First-principles data

Ga3Pd2Mg2, (001) slab, film thickness ~12 Å, plane indexed on the ordered lattice, Zn replacing the outermost Ga atoms
functional: HSE12s
computed band gap E_g: 0.00 eV

tetragonal CuZr2S4 in I41/amd
functional: GFN1-xTB (tight binding)
DOS near E_F (about ±0.4 eV): 1.754 states/eV per atom

Au5Cu in Amm2
functional: PET-OMat-S (machine-learned potential)
atomic volume: 17.1 Å³/atom

Co2HfGe2 in Fmmm
functional: N12
computed band gap E_g: 0.00 eV